Relaxed structures from a DFT study of gaseous Mo(CO)5(SMe2); name: pentacarbonyl(dimethyl sulfide)molybdenum

They can include metastable forms and fragments. An ion may have rearranged or come apart. Learned potentials proposed many of the starting structures.

The neutral form of Mo(CO)5(SMe2) (7 C, 6 H, 1 Mo, 5 O and 1 S atoms, singlet), relaxed in ωB97X-D3(BJ):
20
pbc="F F F"
Mo 1.069 0.338 0.472
C 1.297 -0.859 -1.166
O 1.426 -1.532 -2.084
C 0.825 1.543 2.123
O 0.716 2.214 3.041
C 3.047 0.469 0.669
O 4.188 0.541 0.778
C 1.093 -1.313 1.681
O 1.134 -2.237 2.355
C 1.117 1.996 -0.73
O 1.17 2.922 -1.4
C -1.878 0.656 -1.436
S -1.444 0.193 0.244
C -1.899 -1.543 0.188
H -1.644 1.722 -1.553
H -2.954 0.502 -1.599
H -1.294 0.074 -2.162
H -2.974 -1.641 -0.019
H -1.68 -1.972 1.175
H -1.313 -2.074 -0.577

The cation of Mo(CO)5(SMe2) (7 C, 6 H, 1 Mo, 5 O and 1 S atoms, charge +1, doublet), relaxed in ωB97X-D3(BJ):
20
pbc="F F F"
Mo 0.585 1.046 0.313
C -0.306 2.233 -1.147
O -0.78 2.866 -1.958
C 2.103 2.462 0.57
O 2.926 3.226 0.705
C 1.676 0.191 -1.267
O 2.243 -0.272 -2.129
C -0.501 1.928 1.907
O -1.058 2.397 2.769
C 1.46 -0.148 1.768
O 1.929 -0.797 2.57
C -0.9 -2.184 0.82
S -1.205 -0.621 -0.008
C -1.369 -1.142 -1.717
H -1.751 -2.852 0.632
H -0.836 -1.982 1.896
H 0.032 -2.643 0.463
H -1.554 -0.244 -2.322
H -0.46 -1.651 -2.065
H -2.235 -1.813 -1.8

The anion of Mo(CO)5(SMe2) (7 C, 6 H, 1 Mo, 5 O and 1 S atoms, charge -1, doublet), relaxed in ωB97X-D3(BJ):
20
pbc="F F F"
Mo 0.549 -1.18 0.426
C 1.282 -0.151 2.015
O 1.729 0.425 2.923
C -0.738 -2.171 1.656
O -1.437 -2.773 2.361
C 1.897 -2.563 0.568
O 2.71 -3.391 0.65
C -0.331 -2.045 -1.185
O -0.814 -2.556 -2.113
C 1.696 -0.061 -0.81
O 2.375 0.566 -1.52
C -0.454 2.403 0.535
S -1.468 0.969 0.17
C -1.554 1.114 -1.616
H 0.512 2.321 0.015
H -0.965 3.337 0.256
H -0.263 2.396 1.617
H -0.541 1.084 -2.044
H -2.109 0.24 -1.984
H -2.075 2.035 -1.919
